First-principles data

Compound	Symmetry	Case	Theory	Ionization potential [eV]
YLiNCl (11-20)	R3m, No. 160	film 7.0 angstroms in thickness	PBEsol	3.71